Simulation summary

## Fe<sub>8</sub>Co<sub>7</sub>B<sub>2</sub> (P4/mbm)
DFT-r2SCAN results
crystallographic density D<sub>x</sub>: 7.98 g/cm^3
E<sub>compound</sub> − E<sub>competing</sub> phases: 117 meV atom⁻¹
cohesive energy: 4.98 eV per atom
density of states at the Fermi energy: 0.40 per eV per atom

## beta-zirconium monosilicide (Cmcm)
DFT-r2SCAN results
crystallographic density D<sub>x</sub>: 5.62 g/cm^3
E<sub>compound</sub> − E<sub>competing</sub> phases: -103 meV atom⁻¹
cohesive energy: 6.15 eV per atom
density of states at the Fermi energy: 0.24 per eV per atom
expt.: ZrSi (B27 orthorhombic, Pnma): density = 5.56 g/cm³

## Hf<sub>5</sub>Si<sub>3</sub>N (P6<sub>3</sub>/mcm)
DFT-PBEsol results
crystallographic density D<sub>x</sub>: 11.50 g/cm^3
E<sub>compound</sub> − E<sub>competing</sub> phases: -21 meV atom⁻¹
density of states at the Fermi energy: 0.31 per eV per atom

## Mg<sub>2</sub>Ti<sub>2</sub>Cu<sub>2</sub>O (I4/mmm)
DFT-r2SCAN results
crystallographic density D<sub>x</sub>: 4.37 g/cm^3
cohesive energy: 4.02 eV per atom
density of states at the Fermi energy: 0.67 per eV per atom

## BiGaGe<sub>6</sub>O<sub>16</sub> (Pmmn)
DFT-r2SCAN results
crystallographic density D<sub>x</sub>: 6.78 g/cm^3
E<sub>compound</sub> − E<sub>competing</sub> phases: 52 meV atom⁻¹
cohesive energy: 4.75 eV per atom

## Ca<sub>3</sub>ZnZr<sub>2</sub>Ti<sub>2</sub>O<sub>12</sub> (P4<sub>2</sub>/n)
DFT-r2SCAN results
crystallographic density D<sub>x</sub>: 4.64 g/cm^3
E<sub>compound</sub> − E<sub>competing</sub> phases: 59 meV atom⁻¹
cohesive energy: 6.42 eV per atom

## rhombohedral lanthanum aluminate (R-3c)
DFT-PBEsol results
crystallographic density D<sub>x</sub>: 6.58 g/cm^3
E<sub>compound</sub> − E<sub>competing</sub> phases: -85 meV atom⁻¹
expt.: density = 6.51 g/cm³ (pseudocubic perovskite, single crystal, 298 K)

## β-cristobalite silica (Fd-3m)
DFT-r2SCAN results
crystallographic density D<sub>x</sub>: 1.97 g/cm^3
E<sub>compound</sub> − E<sub>competing</sub> phases: 25 meV atom⁻¹
cohesive energy: 6.45 eV per atom
expt.: density = 2.2 g/cm³ (β-cristobalite (high), high-temperature phase); SiO2 (phase not stated): cohesive energy = 6.41 eV per atom